Computed values

1. free-standing ZrO$_{2}$ slab (parent phase: polar orthorhombic Pca21, orientation: (111), cation layers: 5), polar direction c, 3 O → 2 N exchanges at a density of 1 per 46 Å² on each side: r²SCAN+rVV10 (remark: not checked against measurements; includes the effect of the field from its faces' net charge) surface excess stress per side of the slab, parallel to the 7.17 Å cell axis (negative if compressive) 3.84 N/m, excess stress per surface transverse to the 7.17 Å cell edge (positive values tensile) 1.78 N/m, excess shear stress per face along the 7.17 Å cell edge (absolute value) 0.35 N/m